| formula | space group | theory | result |
|---|---|---|---|
| Ca2RhZn | Amm2 | r2SCAN | shear modulus 23.2 GPa; modulus of elasticity 59.1 GPa; Poisson's ratio ν 0.27; crystal density 4.30 g/cm³; bulk modulus 43.5 GPa; universal anisotropy index A^U 0.13 |
| tetragonal Ti10ZnSb5 | I422, No. 97 | r2SCAN | partial DOS of Ti 3d states at EF per eV and Ti atom 1.18; partial DOS of Zn 3d states at EF per eV and Zn atom 0.022; partial DOS of Sb 5s states at EF per eV and Sb atom 0.009; partial DOS of Sb 5p states at EF per eV and Sb atom 0.063 |